DFT results

When κ-AlCo₃C (space group Pm3̄m) is calculated with DFT (PBEsol) (remark: doubtful), the electronic DOS in a window of about ±0.2 eV centered on the Fermi energy is 0.530 states/eV per atom.

We ran WC on rhombohedral InB₄N₅ (space group R3m) and found that its electronic DOS in a window of about ±0.2 eV centered on the Fermi energy is 0.198 states/eV per atom.

We ran WC on hexagonal Hf₂MoNbN₄ (space group P6̄m2) and found that its electronic DOS in a window of about ±0.2 eV centered on the Fermi energy is 0.424 states/eV per atom.

When tetragonal HfWCoSi₂ (space group I4̄m2) is calculated with r2SCAN+rVV10, the electronic DOS in a window of about ±0.2 eV centered on the Fermi energy is 0.590 states/eV per atom, the spin polarization near the Fermi level is -20.61 % and the max. atomic spin moment m_s is 1.427 μ_B.

When orthorhombic NbTiMoN₃ (space group Amm2) ((001) plane strained biaxially by +1.6%) is calculated with LAK, the electronic DOS in a window of about ±0.2 eV centered on the Fermi energy is 0.081 states/eV per atom.

When MnFe2Ni3 (space group P2/m) (+2% biaxial strain in the (001) plane) is calculated with DFT (PBE), the electronic DOS in a window of about ±0.2 eV centered on the Fermi energy is 0.702 states/eV per atom, the spin polarization near the Fermi level is -38.91 %, the max. atomic spin moment m_s is 3.329 μ_B, the E_strain is 9.537 meV per atom and the mean in-plane stress (negative in compression) is 6.319 GPa.

We ran DFT (PBE) on damiaoite (PtIn₂) ((001) plane strained biaxially by +2%) and found that its electronic DOS in a window of about ±0.2 eV centered on the Fermi energy is 0.407 states/eV per atom, its average Fermi velocity is 10.75 10⁵ m/s, its E_strain is 6.351 meV per atom and its mean in-plane stress (negative in compression) is 2.250 GPa.

We ran SCAN on MoReSSe3 (space group P3m1) (at 4 GPa) and found that its electronic DOS in a window of about ±0.2 eV centered on the Fermi energy is 0.435 states/eV per atom.

When FeCo2Ni (space group P4/mmm) (+1% uniaxial strain along [100]) is calculated with DFT (PBE), the electronic DOS in a window of about ±0.2 eV centered on the Fermi energy is 0.928 states/eV per atom, the spin polarization near the Fermi level is -48.37 % and the max. atomic spin moment m_s is 2.521 μ_B.

When hexagonal TiTaN₂ (space group P6̄m2) (at a pressure of 4 GPa) is calculated with r2SCAN meta-GGA, the electronic DOS in a window of about ±0.2 eV centered on the Fermi energy is 0.430 states/eV per atom and the average Fermi velocity is 3.858 10⁵ m/s.

When trigonal Ru₃Ir₂Co (space group P3̄m1) (uniaxially strained by -0.75% along [0001]) is calculated with DFT (PBEsol), the electronic DOS in a window of about ±0.2 eV centered on the Fermi energy is 1.058 states/eV per atom, the spin polarization near the Fermi level is -6.39 %, the max. atomic spin moment m_s is 1.226 μ_B, the E_strain is 1.445 meV per atom and the uniaxial tensile stress (negative in compression) is -4.555 GPa.

We ran DFT (PBE) on trigonal Ga₂Al₂N₃As (space group P3m1) and found that its electronic DOS in a window of about ±0.2 eV centered on the Fermi energy is 0.151 states/eV per atom.

We ran DFT (PBEsol) on cubic Ca₃BaO (space group Pm3̄m) and found that its electronic DOS in a window of about ±0.2 eV centered on the Fermi energy is 0.673 states/eV per atom.

We ran DFT (PBE) on an atomically thin sheet of TiOCl (in-plane ε_xx = ε_yy = -1.2%) and found that its electronic DOS in a window of about ±0.2 eV centered on the Fermi energy is 0.485 states/eV per atom.

We ran PW91 on trigonal Zr₂TaC₃ (space group P3̄m1) and found that its electronic DOS in a window of about ±0.2 eV centered on the Fermi energy is 0.256 states/eV per atom.

When hexagonal MnS (space group P6₃/mmc) is calculated with RPBE (remark: doubtful), the electronic DOS in a window of about ±0.2 eV centered on the Fermi energy is 0.223 states/eV per atom.

We ran rev-vdW-DF2 on Ca2GaPb (space group Amm2) and found that its electronic DOS in a window of about ±0.2 eV centered on the Fermi energy is 0.351 states/eV per atom and its average Fermi velocity is 4.277 10⁵ m/s.

We ran WC on tetragonal MnFePd₆ (space group P4/mmm) (constrained to the MnFeNi₆ lattice) and found that its electronic DOS in a window of about ±0.2 eV centered on the Fermi energy is 0.663 states/eV per atom, its spin polarization near the Fermi level is -0.30 % and its max. atomic spin moment m_s is 3.369 μ_B.

We ran PW91 on hexagonal TaGe₂ (space group P6₂22) ((0001) plane strained biaxially by +0.75%) and found that its electronic DOS in a window of about ±0.2 eV centered on the Fermi energy is 0.377 states/eV per atom, its E_strain is 1.866 meV per atom and its mean in-plane stress (negative in compression) is 2.324 GPa.

We ran DFT (PBEsol) on rock-salt TiN (uniaxially strained by +1.6% along [001]) and found that its electronic DOS in a window of about ±0.2 eV centered on the Fermi energy is 0.410 states/eV per atom, its average Fermi velocity is 7.204 10⁵ m/s, its E_strain is 4.381 meV per atom and its uniaxial tensile stress (negative in compression) is 9.149 GPa.

When HfN (space group P-6m2) is calculated with RPBE, the electronic DOS in a window of about ±0.2 eV centered on the Fermi energy is 0.808 states/eV per atom, the average Fermi velocity is 3.300 10⁵ m/s, the G_H is 132.2 GPa, the E_VRH is 332.6 GPa, the total energy with respect to the NaCl-type structure is 377.2 meV per atom and the Poisson's ratio (Voigt–Reuss–Hill average) is 0.258. Experimentally, HfN (Fm-3m) has a Young's modulus of 420 GPa (ceramic, 298 K, stoichiometric, porosity unknown). Experimentally, HfN (cubic, Fm-3m) has a shear modulus of 202 GPa and a Poisson's ratio of 0.25.

We ran MS2 on white tin (Sn) (uniaxially strained by -2.4% along [110]) and found that its electronic DOS in a window of about ±0.2 eV centered on the Fermi energy is 0.489 states/eV per atom and its average Fermi velocity is 12.55 10⁵ m/s.

When Ge3C (space group P3m1) is calculated with DFT (PBE), the electronic DOS in a window of about ±0.2 eV centered on the Fermi energy is 0.151 states/eV per atom.

We ran DFT (PBEsol) on TiCrAlC (space group P-3m1) (-1% biaxial strain in the (0001) plane) and found that its electronic DOS in a window of about ±0.2 eV centered on the Fermi energy is 0.488 states/eV per atom.